Computed values

Within r2SCAN, a (102)-oriented surface of BeHg3S4 (#121) (outermost layer S, subsurface Hg3BeS2) is found to have an isotropic surface stress f (tensile positive) of 0.1 N/m. The (001) surface of Zr4NbC5 (I4/mmm) (ending in ZrC over ZrC and NbC) was studied in r2SCAN, where its isotropic surface stress f (tensile positive) equals 2.8 N/m. Within r2SCAN+U, the (001) surface of SrV(AsO4)2 (C2/m) (ending in half a plane of Sr over O) is found to have an isotropic surface stress f (tensile positive) of -0.3 N/m. Within r2SCAN, a (001)-oriented surface of Ru2CaGe2 (#139) (outermost layer a half-occupied layer of Ca, subsurface Ge) is found to have an isotropic surface stress f (tensile positive) of 1.0 N/m. A (110)-oriented surface of NaZn13-type Cu13La (outermost layer a half-occupied layer of LaCu, subsurface Cu) was studied in r2SCAN, where its isotropic surface stress f (tensile positive) equals 1.1 N/m. A (010)-oriented surface of RuSrO3 (#20) (outermost layer a half-occupied layer of Sr2O2, subsurface 2 O) was studied in r2SCAN, where its isotropic surface stress f (tensile positive) equals 0.0 N/m. Within r2SCAN, a (112)-oriented surface of Ga4NiTm (#63) (outermost layer Ga, subsurface Ni) is found to have an isotropic surface stress f (tensile positive) of 1.6 N/m. Within r2SCAN, a (001)-oriented surface of β1-ZnNi (outermost layer a half-occupied layer of Zn, subsurface Ni) is found to have an isotropic surface stress f (tensile positive) of 1.7 N/m. A (110)-oriented surface of In4Ir4Sr3 (#217) (outermost layer a half-occupied layer of Sr, subsurface In) was studied in r2SCAN, where its isotropic surface stress f (tensile positive) equals 1.1 N/m. Within r2SCAN, the (001) surface of SrNi2As2 (I4/mmm) (ending in half a plane of Sr over As) is found to have an isotropic surface stress f (tensile positive) of 0.8 N/m. The (0001) surface of Li2AgGe (R-3m) (ending in Li over Ag) was studied in r2SCAN, where its isotropic surface stress f (tensile positive) equals 0.4 N/m. Within r2SCAN, a (110)-oriented surface of AuRbO (#139) (outermost layer Rb2AuO2, subsurface 2 Au) is found to have an isotropic surface stress f (tensile positive) of 0.5 N/m. A (100)-oriented surface of Sc3YO (#14) (outermost layer Y, subsurface Sc) was studied in r2SCAN, where its isotropic surface stress f (tensile positive) equals 1.7 N/m. Within r2SCAN, a (10-12)-oriented surface of Zr2ScN3 (#164) (outermost layer Zr2ScN3, subsurface Zr2ScN3) is found to have an isotropic surface stress f (tensile positive) of 3.3 N/m. Within r2SCAN, a (111)-oriented surface of InPr3O (#221) (outermost layer a half-occupied layer of O, subsurface Pr3In) is found to have an isotropic surface stress f (tensile positive) of 0.6 N/m. Within r2SCAN, a (101)-oriented surface of PdAg2F6 (#136) (outermost layer AgF, subsurface F) is found to have an isotropic surface stress f (tensile positive) of 0.0 N/m. Within r2SCAN, a (100)-oriented surface of Ag2SiS3 (#36) (outermost layer AgS, subsurface SiS) is found to have an isotropic surface stress f (tensile positive) of 0.2 N/m. Within r2SCAN, a (20-1)-oriented surface of La3ONSe2 (#12) (outermost layer O, subsurface La) is found to have an isotropic surface stress f (tensile positive) of 0.9 N/m. Within r2SCAN, a (100)-oriented surface of Cu4KS3 (#123) (outermost layer a half-occupied layer of Cu2S2, subsurface KCu2S) is found to have an isotropic surface stress f (tensile positive) of 0.1 N/m. A (100)-oriented surface of Pd2MnAs (#225) (outermost layer a half-occupied layer of MnAs, subsurface 2 Pd) was studied in r2SCAN, where its isotropic surface stress f (tensile positive) equals 1.2 N/m. A (20-1)-oriented surface of PaCs2F7 (#15) (outermost layer F, subsurface F) was studied in r2SCAN, where its isotropic surface stress f (tensile positive) equals 0.3 N/m. The (110) surface of half-Heusler HfPdSn (F-43m) (ending in HfPdSn over HfPdSn) was studied in r2SCAN, where its isotropic surface stress f (tensile positive) equals 1.6 N/m. A (001)-oriented surface of Ag2Mg3Y2 (#12) (outermost layer Mg, subsurface Y) was studied in r2SCAN, where its isotropic surface stress f (tensile positive) equals 1.0 N/m. A (100)-oriented surface of Hf3Cu2Tl2Se8 (#12) (outermost layer Se, subsurface Tl) was studied in r2SCAN+rVV10, where its isotropic surface stress f (tensile positive) equals 0.7 N/m.